First-principles data

We ran PBEsol+DMFT at 600 K with a fixed double counting on hexagonal Mn₃Sn (P6₃/mmc) and found that its magnetic-ion character at the poorer band edge in DMFT, set to 0 if gapless or if a wide band determines the gap is 0.00 % and its mean long-time local moment on manganese in dynamical mean-field theory is 3.45 μB.

We ran AFQMC on the volume (with the RPA's size correction) on CuGaSnSe₄ (I4̄) and found that its B0 (AFQMC) is 40.6 GPa, its equilibrium volume V0 from auxiliary-field QMC is 24.40 Å^3/atom and its ΔV/V (AFQMC − DFT) is -3.0 %.